We ran HSE06 on Cu₂MgZnP₄O₁₄ (C2, monoclinic) and found that its cell volume per atom is 10.9 Å^3/atom. When a (0 0 1)-oriented surface of CaAg₄P₂ (P4₂/mnm, tetragonal) (10.2 Å thick) is calculated with PET-OMat-S (machine-learned potential), the surface energy γ is 0.66 J m⁻².